formula; symmetry; case; theory; surface energy σ [J m-2]
ordered LiAgCl1.5Br0.5; R3m; (11-20) surface plane, 7.6 Å thin film; DFT-PBEsol; 0.25